Task: estimate the r2SCAN+SOC result for the (100) facet of ScAlGe (P4/nmm) (7.7 Å thick layer).
Answer: computed VBM–CBM gap 0.00 eV